Calculated properties

Calculations on Fe9Co2Cu (P4/mmm) with r2SCAN meta-GGA yield a largest atomic moment of 2.96 μB, a magnetisation of 2.35 T, a size of the spin polarisation at Fermi level of 57 % and a lead of parallel spins over the best other order of 7 meV per magnetic atom.
Calculations on tetragonal Co2LuSi2 (I4/mmm, no. 139) with r2SCAN meta-GGA yield a formation energy of -0.75 eV/atom.
Calculations on cubic Sc2CaO4 (Fd-3m, no. 227) with DFT (PBEsol) yield a net magnetic moment of 0.00 μB/atom.
Calculations on cubic In7Pd16Lu6 (Fm-3m, no. 225) with r2SCAN meta-GGA yield a bulk modulus of 120 GPa.
Calculations on CaTi2O5 (Cmmm) with HSE06 hybrid DFT yield a volume of 11.1 Å³/atom.
With HSEsol, we obtain for orthorhombic TaCu3Te2Se2 (Cmm2, no. 35) a volume of 24.2 Å³/atom.
Calculations on rhombohedral MgCaAsI (R-3m, no. 166) with r2SCAN+rVV10 yield a shear modulus of 16 GPa and a Young's modulus of 39 GPa.
Calculations on monoclinic Al2BaAs2 (P21/c, no. 14) with DFT-LDA yield a bulk modulus of 45 GPa.
Calculations on orthorhombic Cu2Ni13V3(131) surface (Cmmm, no. 65) with r2SCAN meta-GGA yield a surface energy of 2.62 J/m2.
With r2SCAN meta-GGA, we obtain for orthorhombic Mn8Ru6Si4Bi5 (Cmmm, no. 65) a volume of 17.5 Å³/atom.
With r2SCAN meta-GGA, we obtain for orthorhombic Pd2CeBa (Pmmn, no. 59) (remark: the magnetic order is undecided) a net magnetic moment of 0.30 μB/atom.
Calculations on rhombohedral ZnCuLuSe3 (R3m, no. 160) with r2SCAN meta-GGA yield a density of 6.66 g/cm³, an energy above competing phases of 18 meV/atom and a cohesive energy of 4.05 eV/atom.